Calculated properties

| compound | space group | functional | result |
|---|---|---|---|
| orthorhombic LaCu$_3$SeS$_2$ | Pnma, no. 62 | HSE06+D3 | calculated band gap E$_g$ 1.79 eV |
| Ru2GaAl | Fm-3m | r2SCAN | B$_0$ 226 GPa |
| orthorhombic La$_3$GaC(001) surface | Pnma, no. 62 | r2SCAN | work function Φ 2.09 eV |
| monoclinic Li$_{12}$Mg$_3$Hf$_2$Zr$_7$N$_{18}$(111) surface | C2/m, no. 12 | r2SCAN | surface formation energy 1.95 J/m2 |